DFT results

Tb$_2$MnN$_3$ (Immm, No. 71); r²SCAN; density 8.83 g/cm³; energy above competing phases 7 meV/atom